Calculated properties

Task: estimate the r2SCAN+rVV10 result for P-3c1 Mg4Ta2O9(0001) on F-43m CdTe(111)B.
Answer: work of interfacial separation 0.753 J m-2, minimum interfacial distance 2.23 Å and interface dipole barrier -0.914 eV

Q: What does r2SCAN+rVV10 give for V<sub>2</sub>O<sub>5</sub>(001) grown on GdVO<sub>4</sub>(100)?
A: The work of interfacial separation is 0.462 J m-2, the minimum interfacial distance is 2.52 Å and the interface dipole barrier is -0.402 eV.

Task: estimate the r2SCAN+rVV10 result for Zr<sub>6</sub>CuSn<sub>2</sub> (I4/mcm).
Answer: mass per unit volume 7.26 g/cc, E<sub>compound</sub> − E<sub>competing</sub> phases 67 meV per atom, cohesive energy 5.59 eV/atom and density of states at the Fermi level 0.95 per eV per atom

Q: What does r2SCAN+rVV10 with HSE06 band edges give for the Au(111)/MgTe(10-10) interface (remark: this method failed a lab check: a barrier's change between two metals on one substrate)?
A: The φ<sub>Bn</sub> is 1.72 eV and the φ<sub>Bp</sub> is 1.39 eV.